First-principles data

At the r²SCAN level, the (100) surface of Sb2SiO5 (Cmc21) shows a specific surface energy of 0.1 J m-2. According to r²SCAN, the (301) surface of CuBO2 (I-42d) (remark: may be polar) has a specific surface energy of 0.6 J m-2. At the r2SCAN+rVV10 level, the (101) surface of Bi2MgTe4 (C2/m) shows a specific surface energy of 0.3 J m-2. At the r²SCAN level, a (1 0 0) slab of LaNb3O9 (Pna21) shows a specific surface energy of 1.2 J m-2. According to GGA-PBEsol, a (1 0 1) slab of ZrSb2 (I4/mcm) has a specific surface energy of 1.1 J m-2. At the r2SCAN+rVV10 level, a (1 1 0) slab of CsSnCl3 (Pnma) shows a specific surface energy of 0.2 J m-2. At the r²SCAN level, a (2 2 1) slab of Zr2NbGe2 (P4/mbm) shows a specific surface energy of 2.0 J m-2. According to r²SCAN, the (210) surface of half-Heusler NbCoSb (F-43m) has a specific surface energy of 1.3 J m-2. According to r²SCAN, a (3 1 -3) slab of BaIr2P2 (C2/c) has a specific surface energy of 0.9 J m-2. At the r2SCAN+rVV10 level, a (1 1 -1) slab of Cu2HgSnTe2S2 (C2) shows a specific surface energy of 0.5 J m-2. According to r²SCAN, a (2 0 1) slab of VSbO5 (P212121) has a specific surface energy of 0.9 J m-2. At the r²SCAN level, the (11-20) surface of SrPbGaTaO6 (R3) shows a specific surface energy of 1.2 J m-2. At the r²SCAN level, a (11-20) slab of Ba12Br5F19 (P-62m) shows a specific surface energy of 0.4 J m-2. According to r²SCAN, the (010) surface of ZrGeSi (Fdd2) has a specific surface energy of 1.6 J m-2. At the r²SCAN level, the (010) surface of NaLaTi2O6 (Pmn21) shows a specific surface energy of 1.1 J m-2. At the r²SCAN level, a (0 0 1) slab of Nb2Au2Hg7Pb5S4 (Pm) (another cut of the same face) shows a specific surface energy of 0.3 J m-2. According to r²SCAN, a (2 0 -1) slab of Sm3Ru2Ge4 (C2/m) has a specific surface energy of 1.3 J m-2. At the r²SCAN level, a (2 1 0) slab of MgRh3Ge2 (Pnma) shows a specific surface energy of 1.3 J m-2. According to r²SCAN, a (10-14) slab of Sr2AuO2Cl (R-3m) has a specific surface energy of 0.5 J m-2. At the r²SCAN level, a (01-15) slab of ScInAl2O6 (R3) shows a specific surface energy of 1.8 J m-2. At the r2SCAN+rVV10 level, a (1 0 -1) slab of PtSbI (P21/m) shows a specific surface energy of 0.2 J m-2. At the r2SCAN+rVV10 level, a (11-20) slab of NaIrSeS (P3m1) shows a specific surface energy of 1.3 J m-2. According to r²SCAN, a (10-11) slab of Mo2AlC MAX phase has a specific surface energy of 2.2 J m-2. At the r²SCAN level, a (0001) slab of ZnWN2 (P63mc) shows a specific surface energy of 2.0 J m-2. According to r2SCAN+rVV10, the (010) surface of Rb5C6 (C2221) has a specific surface energy of 0.1 J m-2. At the r2SCAN+rVV10 level, a (2 1 0) slab of Y4C5 (Pbam) shows a specific surface energy of 1.5 J m-2. According to r²SCAN, a (0001) slab of RaCuAl4Si2 (R-3m) has a specific surface energy of 0.8 J m-2. At the r²SCAN level, a (1 1 1) slab of Ir15Ga16 (Cmmm) shows a specific surface energy of 1.6 J m-2. At the r²SCAN level, a (1 0 0) slab of Gd2W4O15 (P21/c) shows a specific surface energy of 0.6 J m-2. At the r²SCAN level, a (10-10) slab of Zn2Ga2O5 (P63/mmc) shows a specific surface energy of 1.0 J m-2. At the GGA-PBEsol level, the (201) surface of HfZrFe4Si2 (P4/mmm) (no spin) (remark: may be polar) shows a specific surface energy of 2.9 J m-2. At the r2SCAN+rVV10 level, a (10-10) slab of Ba3Sr3Bi2N2 (P63/mmc) (remark: may be polar) shows a specific surface energy of 0.8 J m-2.